Simulation summary

TaGe (tantalum germanide) (space group F-43m) by HSE12s => mean density of states in a window of roughly ±0.4 eV centred on EF 0.550 states/eV per atom
Ta6NbMo (space group Cmmm), neutral C interstitial, 32-atom cell by r2SCAN+SOC => mean density of states in a window of roughly ±0.4 eV centred on EF 1.048 states/eV per atom
beta-ZrSi (space group Cmcm), Zn substituting for Si, 1 in 12 by AM05 => mean density of states in a window of roughly ±0.4 eV centred on EF 0.355 states/eV per atom
BaZn2Si2 (space group I4/mmm), neutral O interstitial, 25-atom cell by DFT-r2SCAN => mean density of states in a window of roughly ±0.4 eV centred on EF 0.211 states/eV per atom
Ta2Ir2Au (space group P4/mbm) by DFT-HSE06 => mean density of states in a window of roughly ±0.4 eV centred on EF 0.446 states/eV per atom
Ta3V3Rh2 intermetallic (space group R32), neutral vacant Ta site, calculated in a cell of 32 atoms by DFT-HSE06 => mean density of states in a window of roughly ±0.4 eV centred on EF 0.592 states/eV per atom
Ag2SnAsSe4 (space group P1), neutral interstitial Se, calculated in a cell of 32 atoms by OFR2 (remark: doubtful: the cells may differ in a second way, such as a distortion that only some of them made, so their differences needn't come from the stated change) => mean density of states in a window of roughly ±0.4 eV centred on EF 0.293 states/eV per atom
V2Pt9Ag intermetallic (space group P4/mmm) by DFT-PBEsol => mean density of states in a window of roughly ±0.4 eV centred on EF 0.975 states/eV per atom, spin polarization near the Fermi level 23.68 %, highest spin moment of any atom 0.519 Bohr magnetons
A15 niobium-germanium (space group Pm-3n), substitutional Fe on the Nb site, 1 in every 24 substituted by DFT-HSE06 => mean density of states in a window of roughly ±0.4 eV centred on EF 0.744 states/eV per atom
MoReS4 (molybdenum rhenium sulfide) (space group Pc) by optB88-vdW => mean density of states in a window of roughly ±0.4 eV centred on EF 0.503 states/eV per atom
NiSi (space group Pmmn), Zn substituting for Si, 1 in 16 by SG4 => mean density of states in a window of roughly ±0.4 eV centred on EF 0.238 states/eV per atom
TiSn3SAsSe6 (space group Cm), far pair by rVV10 => mean density of states in a window of roughly ±0.4 eV centred on EF 0.361 states/eV per atom